According to transition-state theory on ωB97M-V//r2SCAN+rVV10 (no better than guessing on published processes), the initial uptake of tricarbonyl(trimethylenemethane)ruthenium with no inhibitor on Si(100)-(2×1) surface with two H per dimer (one on each atom) versus an amorphous SiO₂ surface with 4.1 OH sites per nm² (precursor supplied at 10 Pa) (remark: r2SCAN+rVV10 missed its lab check on sticking probabilities; first steps on ideal surfaces, not a film's selectivity; one patch of a glass that a learned potential made; the reference surface relaxed to a lower form; the slab has a lower form; this approach missed its lab check on selectivity; uptake on H-terminated Si is rough) has a log10 of the ratio of the uptake rate on H-terminated Si to that on SiO₂ at 150 °C of -10.5 and a log10 of the ratio of the uptake rate on H-terminated Si to that on SiO₂ at 250 °C of -7.1.